{"compound": "Ru(0001) with 4.0×10¹⁴ Cl/cm² on its terrace", "system": "etch step *RuO2Cl + *Cl → RuO2Cl2(g) (the Ru is an adatom, and takes Cl from the terrace), surface unit cell of 1.01 nm²", "method": "r2SCAN+rVV10", "remark": "not checked against measurements; a higher saddle may lie on the way", "E_act [eV]": 0.50, "Ea,rev (from the adsorbed products) [eV]": 0.24, "effective activation energy Ea,eff (largest uphill climb from any state to a later one, desorption included) [eV]": 6.11}
{"compound": "Si3N4 on Si(001)", "system": "N atom (bonded to 2 Si at 1.64 to 1.68 Å with an angle of 130°; 0.2 Å into the amorphous Si3N4 from the interface) in a stack", "method": "HSE06 ΔSCF", "remark": "atoms' shifts narrowly missed their lab check; one small model of the interface", "N 1s binding energy shift relative to the average inside the amorphous Si3N4 [eV]": -2.26}
{"compound": "MoF5 + HCl → MoClF4 + HF (gas-phase protonolysis)", "method": "transition-state theory with Eckart tunneling on ωB97M-V//ωB97X-D3(BJ)", "remark": "this method missed its lab check on rates", "log10 P_rxn (per collision, T = 100 °C, high-pressure limit)": -5.1, "log10 P_rxn (per collision, T = 200 °C, high-pressure limit)": -4.9, "log10 P_rxn (per collision, T = 300 °C, high-pressure limit)": -4.8, "log10 P_rxn (per collision, T = 400 °C, high-pressure limit)": -4.6}
{"compound": "amorphous In-Ga-Zn-O (In:Ga:Zn = 1:3:6)", "system": "Zn atom (bonded to 4 O at 1.92 to 2.00 Å), pristine, quenched model 4", "method": "r²SCAN", "remark": "such values missed their lab check; a learned potential made the glass", "C_Q(⁶⁷Zn) [MHz]": 13.9, "electric field gradient asymmetry parameter": 0.77}
{"compound": "product complex of the gas-phase ligand exchange Rh(C2H4)2Cp + AlH3 → RhH(C2H4)2 + AlH2Cp", "system": "S = 0", "method": "r2SCAN-D4//ωB97X-D3(BJ)", "remark": "not checked against measurements", "298 K enthalpy referenced to the isolated reactants [kJ/mol]": -85.3}
{"compound": "C", "space_group": "Fd-3m", "measured": "a = 3.56 Å (diamond, 298 K)", "method": "HSE06 (as a correction to r2SCAN forces)", "lattice parameter along the a axis [Å]": 3.543}
{"compound": "(31-40)-plane 180° domain wall of wz-AlN", "system": "IDB* model, kink interval 3½ cells, step mechanism: kink motion, biaxial strain (in the plane perpendicular to the polarization axis): +2%", "method": "GGA-PBEsol", "remark": "not checked against measurements", "areal energy density of the domain wall [mJ/m²]": 251.8, "domain-wall motion barrier per unit wall area [mJ/m²]": 107.0, "polarization jump across the domain wall [μC cm⁻²]": 247.8}
{"compound": "amorphous In-Ga-Zn-O (In:Ga:Zn = 5:1:3)", "system": "O atom (bonded to 2 In and 2 Zn; 2.58 Å from the defect) at interstitial H (charge -1; as H on metal; nearest metals Zn at 1.6 Å, Zn at 1.7 Å, Zn at 2.9 Å, In at 2.9 Å and Ga at 3.0 Å)", "method": "r²SCAN", "remark": "not checked against measurements; a learned potential made the glass; usually not the lowest form at this charge; without the cell's charged background, about 0.2 eV higher per unit of positive charge; with the core hole its sign may differ", "O 1s BE shift (initial state only) vs. mean O BE of the defect-free film [eV]": 0.18, "initial-state O 1s core-level binding energy shift relative to the same atom in the defect-free structure [eV]": 0.07}
{"compound": "Hf0.25Zr0.75O2:Ce (Pca2₁, Ce on 6.25% of cation sites)", "system": "cell and ions relaxed to zero stress, single Zr23Hf7Ce2O64 SQS cell", "method": "r²SCAN", "remark": "not checked against measurements", "BH [GPa]": 206, "Hill-averaged shear modulus [GPa]": 104}
{"compound": "TiO2 (anatase, 16 f.u.) with La on 1 of the Ti sites and 1 H in interstitial positions", "system": "Pm-symmetry configuration, lowest in energy of those found, stress σ = 0", "method": "GGA-PBEsol", "remark": "not checked against measurements", "lowest zone-centre optical mode frequency (49-atom cell, LO–TO splitting neglected) [cm-1]": 54, "highest zone-centre optical phonon frequency in the 49-atom cell without LO-TO splitting [cm-1]": 3443}
{"compound": "an extra Sb atom in amorphous Si3N4", "system": "mean over cells' lowest sites", "method": "DD-PBE0 on r2SCAN geometries", "remark": "not checked against measurements; a learned potential made the glass; the guest binds to a flaw of the glass in some cells", "E(+3/+1) - E_VBM [eV]": 1.84, "E(+1/0) - E_VBM [eV]": 2.66, "E(0/-1) - E_VBM [eV]": 2.85}
{"compound": "N_O defect at the head-to-tail 90° (011) domain wall in Pca21 HfO2", "system": "a twin that exchanges b and c, by the operation (a,c,b), charge -1, defect at (0.25, 0.75, 0.25) of the non-polar parent's cell, O site 3-fold in one domain and 4-fold in the other, one defect per 74 Å² of wall, wall moving with oxygen staying in its cation tetrahedron", "method": "LDA on r2SCAN+rVV10 geometries", "remark": "not checked against measurements; the periodic cell distorts the wall's potential step; the wall slides freely from some places; uncorrected for its images' field, which can attract the wall", "Ea for domain-wall motion past the defect (overall, easy direction) [eV]": 0.164, "largest overall uphill energy for the domain wall to get past the defect, harder of the two directions [eV]": 0.599}
{"compound": "anatase TiO2(001) without adsorbates", "system": "etch step Br2(g) → Br and Br, at the surface (Br2 breaking its Br-Br bond), surface unit cell of 1.28 nm²", "method": "ωB97M-V//r2SCAN+rVV10", "remark": "not checked against measurements", "pre-reaction adsorption energy, negative for a bound state [eV]": -0.69}
{"compound": "β-Si3N4(0001) with 6.0 OH and 6.0 NH per nm², after replacing 4.0 OH per nm² by Cl", "system": "reaction OH(surface) + HCl(g) → Cl(surface) + H2O(g), 1.50 nm² cell", "method": "RPBE//r2SCAN+rVV10", "remark": "not checked against measurements; the starting surface has a lower form", "integral reaction energy at this coverage, averaged from zero coverage [eV]": 0.24, "mean ΔE_rxn from 2.0 nm⁻² up to this coverage [eV]": 0.25}
{"compound": "O(ads) on Ir(111) precovered with acac (C5H7O2) at 1.9 ligands/nm²", "system": "1.61 nm² cell, acac: acetylacetonate", "method": "rev-vdW-DF2", "remark": "this method missed its lab check on clean surfaces", "energy of formation from H2O(g) and H2(g) [eV]": 0.43}
{"compound": "(111) face of silicon in which each topmost atom carries one OH", "system": "Si atom (in C3H9Si; bonded to 3 C, and to O of the surface) of the adsorbed product of the step O-H* + SiMe3(NMe2) → O-SiMe3* + HNMe2, adsorbate coverage of 0.87 per nm²", "method": "r2SCAN ΔSCF on r2SCAN+rVV10 geometries", "remark": "its lab check passed, but had no case like this; an idealized termination; the product may have lower forms", "Si 2p3/2 BE (vs. E_vac of the adsorbate-free surface, one-point calibration to experiment) [eV]": 105.33, "EB(Si 2p3/2) − EB(substrate Si 2p3/2) [eV]": 1.71, "Si 2p3/2 core-level shift excluding final-state screening, relative to the same line of the substrate [eV]": -0.13, "Si 2p3/2 XPS shift due to final-state effects, measured from the substrate's own peak [eV]": 1.84}